crystal	case	theory	remark	lower bound of log10 of the TiN(100)-to-Si3N4 uptake-rate ratio at 150 °C	lower bound of log10 of the TiN(100)-to-Si3N4 uptake-rate ratio at 250 °C	lower bound of log10 of the TiN(100)-to-Si3N4 uptake-rate ratio at 350 °C	upper-bound log10 uptake-rate ratio TiN(100)/Si3N4 at 150 °C	upper-bound log10 uptake-rate ratio TiN(100)/Si3N4 at 250 °C	upper-bound log10 uptake-rate ratio TiN(100)/Si3N4 at 350 °C
clean TiN(100) vs. amorphous Si3N4 (4.3 NH2/nm², 4.3 NH/nm²)	initial uptake of (1-ethyl-1,4-cyclohexadiene)(ethylbenzene)ruthenium after the inhibitor butanal (100 Pa; a layer with a one-molecule gap in each cell wherever it stays), p_precursor = 10 Pa	transition-state theory on rev-vdW-DF2//r2SCAN+rVV10 (no better than guessing on published processes)	this method missed its lab check on sticking probabilities; first steps on ideal surfaces, not a film's selectivity; one patch of a glass that a learned potential made; the limits are for a further step that takes 1 s or no time; the slab has a lower form; this approach missed its lab check on selectivity; uptake on Si3N4 is rough; uptake on TiN(100) is rough	-19.5	-15.5	-12.8	-13.4	-11.3	-9.9